[transition-state theory on r²SCAN+rVV10] Si(111), with one Cl on each top Si atom, etch step Cl(g) → Cl (on the site's own Si), with the surface's Si-Si and Si-Si (the named bond) parted, and Si-Cl formed (the first reaction of Cl• near the Si-Si back bond of (*Si)2SiCl2; once the site has reacted with 1 Cl2), 1.15 nm² cell (remark: this method missed its lab check on barriers; an adsorbed atom starts beneath the surface; another bond may react more easily; includes the strain of a crowded layer; semilocal DFT tends to lower or remove radicals' barriers): log10 k_ads→TS (s⁻¹) at 25 °C, adsorbed state as reactant = 7.4, log10 k_ads→TS (s⁻¹) at 250 °C, adsorbed state as reactant = 9.4, log10 k_ads→TS (s⁻¹) at 600 °C, adsorbed state as reactant = 10.5
[transition-state theory on r²SCAN+rVV10] α-cristobalite SiO2(101) surface with 4.9 single silanol groups/nm², reaction Mg-O-H* + ZnEt2 → Mg-O-ZnEt* + C2H6 (next cycle's ligand exchange; following O-H* + MgCp2 → O-Mg(C5H5)* + CpH and then O-Mg(C5H5)* + H2O → O-Mg(OH)* + CpH; the grafted Mg is bonded to two O and one OH of the surface), 1.63 nm² supercell (remark: this method missed its lab check on barriers; other bonds change too; the starting surface has a lower form): log10 surface reaction rate constant (s⁻¹, from the adsorbed state, 100 °C) = 11.1, log10 surface reaction rate constant (s⁻¹, from the adsorbed state, 200 °C) = 11.4, log10 surface reaction rate constant (s⁻¹, from the adsorbed state, 300 °C) = 11.6, log10 surface reaction rate constant (s⁻¹, from the adsorbed state, 400 °C) = 11.8
[transition-state theory on rev-vdW-DF2//r²SCAN+rVV10] β-Si3N4(0001) with 6.0 NH2 and 6.0 NH per nm², reaction Al-N-H* + TiCl4 → Al-N-TiCl3* + HCl (next cycle's ligand exchange; following N-H* + AlMe3 → N-AlMe2* + CH4 and then N-AlMe2* + NH3 → N-AlMe(NH2)* + CH4 and then N-AlMe(NH2)* + NH3 → N-Al(NH2)2* + CH4; the grafted Al is bonded to one N and two NH2 of the surface), 1.50 nm² cell (remark: r2SCAN+rVV10 missed its lab check on barriers; the products lie above the transition state): log10 surface reaction rate constant (s⁻¹, from the adsorbed state, 100 °C) = -2.6, log10 surface reaction rate constant (s⁻¹, from the adsorbed state, 200 °C) = 0.7, log10 surface reaction rate constant (s⁻¹, from the adsorbed state, 300 °C) = 2.8, log10 surface reaction rate constant (s⁻¹, from the adsorbed state, 400 °C) = 4.2
[transition-state theory on rev-vdW-DF2//r²SCAN+rVV10] otherwise clean Ge(001)-2×1, reaction Al(CH3)2* → AlCH3* + CH3* (decomposition of an adsorbed fragment; the group's CH3 moves to a surface Ge atom that is three or more bonds from its site, and its Al atom bonds to a surface Ge atom that is two bonds from its site) at the two atoms of one dimer (Ge-Al(CH3)2 and Ge-CH3), 2.56 nm² cell (remark: r2SCAN+rVV10 missed its lab check on barriers; a state with two lone dangling bonds may have a lower, spin-polarized form): log k (base 10, s⁻¹), 300 °C = 6.8, log k (base 10, s⁻¹), 400 °C = 7.6, log k (base 10, s⁻¹), 500 °C = 8.1